First-principles data

Crystal, Symmetry, System, Method, Result
tetragonal Fe₂Al, No. 141, "(1 1 0) facet, 5.0 Å film", HISS, magnetic moment 1.91 μB/atom
MgHg2ZnS4, R3m, "(11-20) surface, 8.0 Å film", PBEsol, calculated band gap 1.54 eV